LAK on r2SCAN geometries run on amorphous InGaZnO₄ (a-InGaZnO₄), Zn atom (with a share of the trapped electrons; neighbours O at 1.96, 1.97 and 1.97 Å; nearest metal In at 2.73 Å; 2.45 Å from the defect) at interstitial H (charge -1; as a hydroxyl; nearest metals Zn at 2.4 Å, Zn at 2.6 Å, In at 2.8 Å, In at 2.8 Å and In at 2.9 Å) (remark: such values missed their lab check; a learned potential made the glass; it may ionize in a larger cell; metals trap two of the electrons, and in HSE06 such forms are almost never as stable as charge +1) finished: C_Q(⁶⁷Zn) = -13.1 MHz, electric-field-gradient (EFG) asymmetry η = 0.50